Computed values

When the 119Sn Mössbauer spectrum of rhombohedral Y₃Rh₄Sn (R3̄m) is calculated with r²SCAN, the Sn isomer shift relative to CaSnO₃ or SnO₂ is 1.50 mm/s, the quadrupole splitting (QS) at the Sn site is 0.08 mm/s, the Sn-site V_zz is -0.93 ×10²¹ V/m² and the (V_xx − V_yy)/V_zz at the Sn site is 0.00. When the 119Sn Mössbauer spectrum of La3RhGa3Sn2 (P-62m) is calculated with r²SCAN, the Sn isomer shift relative to CaSnO₃ or SnO₂ is 2.03 mm/s, the quadrupole splitting (QS) at the Sn site is 1.80 mm/s, the Sn-site V_zz is -21.7 ×10²¹ V/m² and the (V_xx − V_yy)/V_zz at the Sn site is 0.00. We ran r2SCAN+rVV10 on the 119Sn Mössbauer spectrum of monoclinic SnCl₄·8H₂O (C2/c) and found that its Sn isomer shift relative to CaSnO₃ or SnO₂ is 0.41 mm/s, its quadrupole splitting (QS) at the Sn site is 0.24 mm/s, its Sn-site V_zz is -2.79 ×10²¹ V/m² and its (V_xx − V_yy)/V_zz at the Sn site is 0.57. When the 119Sn Mössbauer spectrum of orthorhombic La₄AgSnO (Cmcm) is calculated with r²SCAN, the Sn isomer shift relative to CaSnO₃ or SnO₂ is 1.84 mm/s, the quadrupole splitting (QS) at the Sn site is 0.62 mm/s, the Sn-site V_zz is -7.28 ×10²¹ V/m² and the (V_xx − V_yy)/V_zz at the Sn site is 0.43. We ran r²SCAN on the 119Sn Mössbauer spectrum of tetragonal ScSn (I4₁/amd) and found that its Sn isomer shift relative to CaSnO₃ or SnO₂ is 1.96 mm/s, its quadrupole splitting (QS) at the Sn site is -1.92 mm/s, its Sn-site V_zz is 23.2 ×10²¹ V/m² and its (V_xx − V_yy)/V_zz at the Sn site is 0.00. When the 119Sn Mössbauer spectrum of orthorhombic Sr₂Sn (Pnma) is calculated with r²SCAN, the Sn isomer shift relative to CaSnO₃ or SnO₂ is 1.85 mm/s, the quadrupole splitting (QS) at the Sn site is -0.16 mm/s, the Sn-site V_zz is 1.88 ×10²¹ V/m² and the (V_xx − V_yy)/V_zz at the Sn site is 0.41. When the 119Sn Mössbauer spectrum of orthorhombic AuSnIrS₃ (Cmcm) is calculated with r²SCAN, the Sn isomer shift relative to CaSnO₃ or SnO₂ is 2.00 mm/s, the quadrupole splitting (QS) at the Sn site is 1.27 mm/s, the Sn-site V_zz is -15.0 ×10²¹ V/m² and the (V_xx − V_yy)/V_zz at the Sn site is 0.39. We ran r²SCAN on the 119Sn Mössbauer spectrum of cubic CaCu₃Sn₄O₁₂ (Im3̄) and found that its Sn isomer shift relative to CaSnO₃ or SnO₂ is 0.06 mm/s, its quadrupole splitting (QS) at the Sn site is 0.09 mm/s, its Sn-site V_zz is -1.14 ×10²¹ V/m² and its (V_xx − V_yy)/V_zz at the Sn site is 0.00. When the 119Sn Mössbauer spectrum of tetragonal In₄SnTe₅ (I4/mmm) is calculated with r2SCAN+rVV10, the Sn isomer shift relative to CaSnO₃ or SnO₂ is 3.37 mm/s, the quadrupole splitting (QS) at the Sn site is 0.12 mm/s, the Sn-site V_zz is -1.40 ×10²¹ V/m² and the (V_xx − V_yy)/V_zz at the Sn site is 0.00. We ran r2SCAN+rVV10 on the 119Sn Mössbauer spectrum of triclinic BaCu₂SnSeS₃ (P1) and found that its Sn isomer shift relative to CaSnO₃ or SnO₂ is 1.57 mm/s, its quadrupole splitting (QS) at the Sn site is -0.30 mm/s, its Sn-site V_zz is 3.52 ×10²¹ V/m² and its (V_xx − V_yy)/V_zz at the Sn site is 0.41. When the 119Sn Mössbauer spectrum of orthorhombic NaTl₂SnBr₅ (Cmc2₁) is calculated with r2SCAN+rVV10, the Sn isomer shift relative to CaSnO₃ or SnO₂ is 4.15 mm/s, the quadrupole splitting (QS) at the Sn site is 0.50 mm/s, the Sn-site V_zz is 5.29 ×10²¹ V/m² and the (V_xx − V_yy)/V_zz at the Sn site is 0.98. We ran r²SCAN on the 119Sn Mössbauer spectrum of orthorhombic SrAgSn₂ (Cmcm) and found that its Sn isomer shift relative to CaSnO₃ or SnO₂ is 2.31 mm/s, its quadrupole splitting (QS) at the Sn site is -0.96 mm/s, its Sn-site V_zz is 10.3 ×10²¹ V/m² and its (V_xx − V_yy)/V_zz at the Sn site is 0.88. When the 119Sn Mössbauer spectrum of hexagonal Sr₃PdSn₃Bi₂ (P6̄2m) is calculated with r2SCAN+rVV10, the Sn isomer shift relative to CaSnO₃ or SnO₂ is 2.37 mm/s, the quadrupole splitting (QS) at the Sn site is 1.22 mm/s, the Sn-site V_zz is -13.8 ×10²¹ V/m² and the (V_xx − V_yy)/V_zz at the Sn site is 0.61. We ran r²SCAN on the 119Sn Mössbauer spectrum of Sc4SnBiO (Cmcm) and found that its Sn isomer shift relative to CaSnO₃ or SnO₂ is 1.68 mm/s, its quadrupole splitting (QS) at the Sn site is 0.16 mm/s, its Sn-site V_zz is -1.76 ×10²¹ V/m² and its (V_xx − V_yy)/V_zz at the Sn site is 0.84. We ran r²SCAN on the 119Sn Mössbauer spectrum of tetragonal MgZr₂Sn (P4/mmm) and found that its Sn isomer shift relative to CaSnO₃ or SnO₂ is 1.57 mm/s, its quadrupole splitting (QS) at the Sn site is 0.71 mm/s, its Sn-site V_zz is -8.57 ×10²¹ V/m² and its (V_xx − V_yy)/V_zz at the Sn site is 0.00. When the 119Sn Mössbauer spectrum of orthorhombic LaSn₂Se₄ (Cmcm) is calculated with r2SCAN+rVV10, the Sn isomer shift relative to CaSnO₃ or SnO₂ is 3.26 mm/s, the quadrupole splitting (QS) at the Sn site is 0.51 mm/s, the Sn-site V_zz is -6.04 ×10²¹ V/m² and the (V_xx − V_yy)/V_zz at the Sn site is 0.24. When the 119Sn Mössbauer spectrum of monoclinic Sn(SH)I (C2/m) is calculated with r2SCAN+rVV10, the Sn isomer shift relative to CaSnO₃ or SnO₂ is 3.77 mm/s, the quadrupole splitting (QS) at the Sn site is -0.79 mm/s, the Sn-site V_zz is 8.95 ×10²¹ V/m² and the (V_xx − V_yy)/V_zz at the Sn site is 0.63. We ran r²SCAN on the 119Sn Mössbauer spectrum of tetragonal Sc₃Pd₄Sn (P4/mmm) and found that its Sn isomer shift relative to CaSnO₃ or SnO₂ is 1.54 mm/s, its quadrupole splitting (QS) at the Sn site is -0.32 mm/s, its Sn-site V_zz is 3.82 ×10²¹ V/m² and its (V_xx − V_yy)/V_zz at the Sn site is 0.00. When the 119Sn Mössbauer spectrum of rhombohedral AuSn₂ (R3̄m) is calculated with r²SCAN, the Sn isomer shift relative to CaSnO₃ or SnO₂ is 2.62 mm/s, the quadrupole splitting (QS) at the Sn site is 0.63 mm/s, the Sn-site V_zz is -7.65 ×10²¹ V/m² and the (V_xx − V_yy)/V_zz at the Sn site is 0.00. We ran r²SCAN on the 119Sn Mössbauer spectrum of L21 Pd₂MnSn and found that its Sn isomer shift relative to CaSnO₃ or SnO₂ is 1.38 mm/s and its quadrupole splitting (QS) at the Sn site is 0.00 mm/s. When the 119Sn Mössbauer spectrum of monoclinic LaPtSnSi (P2₁/m) is calculated with r²SCAN, the Sn isomer shift relative to CaSnO₃ or SnO₂ is 1.92 mm/s, the quadrupole splitting (QS) at the Sn site is 0.79 mm/s, the Sn-site V_zz is -9.11 ×10²¹ V/m² and the (V_xx − V_yy)/V_zz at the Sn site is 0.53. We ran r2SCAN+rVV10 on the 119Sn Mössbauer spectrum of Ce2SnAt2 (R-3m) and found that its Sn isomer shift relative to CaSnO₃ or SnO₂ is 1.94 mm/s, its quadrupole splitting (QS) at the Sn site is 0.02 mm/s, its Sn-site V_zz is -0.25 ×10²¹ V/m² and its (V_xx − V_yy)/V_zz at the Sn site is 0.71. We ran r2SCAN+rVV10 on the 119Sn Mössbauer spectrum of SnSiSe3 (P21/c) and found that its Sn isomer shift relative to CaSnO₃ or SnO₂ is 3.61 mm/s, its quadrupole splitting (QS) at the Sn site is 1.03 mm/s, its Sn-site V_zz is -12.4 ×10²¹ V/m² and its (V_xx − V_yy)/V_zz at the Sn site is 0.07. When the 119Sn Mössbauer spectrum of Y8SnBi5 (I-4) is calculated with r2SCAN+rVV10, the Sn isomer shift relative to CaSnO₃ or SnO₂ is 1.78 mm/s, the quadrupole splitting (QS) at the Sn site is -0.42 mm/s, the Sn-site V_zz is 5.01 ×10²¹ V/m² and the (V_xx − V_yy)/V_zz at the Sn site is 0.00. We ran r²SCAN on the 119Sn Mössbauer spectrum of BaSrInSn (Amm2) and found that its Sn isomer shift relative to CaSnO₃ or SnO₂ is 1.94 mm/s, its quadrupole splitting (QS) at the Sn site is -0.74 mm/s, its Sn-site V_zz is 8.32 ×10²¹ V/m² and its (V_xx − V_yy)/V_zz at the Sn site is 0.66. When the 119Sn Mössbauer spectrum of hexagonal La₃Sc₂Sn₃ (P6₃/mcm) is calculated with r²SCAN, the Sn isomer shift relative to CaSnO₃ or SnO₂ is 1.86 mm/s, the quadrupole splitting (QS) at the Sn site is 0.88 mm/s, the Sn-site V_zz is -9.98 ×10²¹ V/m² and the (V_xx − V_yy)/V_zz at the Sn site is 0.65. When the 119Sn Mössbauer spectrum of rhombohedral CaSn₂P₂ (R3̄m) is calculated with r2SCAN+rVV10, the Sn isomer shift relative to CaSnO₃ or SnO₂ is 2.72 mm/s, the quadrupole splitting (QS) at the Sn site is 0.63 mm/s, the Sn-site V_zz is -7.60 ×10²¹ V/m² and the (V_xx − V_yy)/V_zz at the Sn site is 0.00. When the 119Sn Mössbauer spectrum of hexagonal Pd₆AlSn₂ (P6̄2m) is calculated with r²SCAN, the Sn isomer shift relative to CaSnO₃ or SnO₂ is 1.62 mm/s, the quadrupole splitting (QS) at the Sn site is -1.05 mm/s, the Sn-site V_zz is 12.7 ×10²¹ V/m² and the (V_xx − V_yy)/V_zz at the Sn site is 0.00. When the 119Sn Mössbauer spectrum of monoclinic Mg₄In₅Sn₂ (P2/m) is calculated with r²SCAN, the Sn isomer shift relative to CaSnO₃ or SnO₂ is 2.40 mm/s, the quadrupole splitting (QS) at the Sn site is -0.71 mm/s, the Sn-site V_zz is 8.31 ×10²¹ V/m² and the (V_xx − V_yy)/V_zz at the Sn site is 0.38. When the 119Sn Mössbauer spectrum of monoclinic Cu₂MnSnSe₂S₂ (C2) is calculated with r²SCAN, the Sn isomer shift relative to CaSnO₃ or SnO₂ is 1.78 mm/s, the quadrupole splitting (QS) at the Sn site is 0.15 mm/s, the Sn-site V_zz is -1.66 ×10²¹ V/m² and the (V_xx − V_yy)/V_zz at the Sn site is 0.81. We ran r²SCAN on the 119Sn Mössbauer spectrum of hexagonal Ni₃In₂Sn (P6/mmm) and found that its Sn isomer shift relative to CaSnO₃ or SnO₂ is 1.99 mm/s, its quadrupole splitting (QS) at the Sn site is -3.37 mm/s, its Sn-site V_zz is 40.7 ×10²¹ V/m² and its (V_xx − V_yy)/V_zz at the Sn site is 0.00. We ran r2SCAN+rVV10 on the 119Sn Mössbauer spectrum of hexagonal FrSnAs (P6₃mc) and found that its Sn isomer shift relative to CaSnO₃ or SnO₂ is 2.45 mm/s, its quadrupole splitting (QS) at the Sn site is 1.27 mm/s, its Sn-site V_zz is -15.3 ×10²¹ V/m² and its (V_xx − V_yy)/V_zz at the Sn site is 0.00.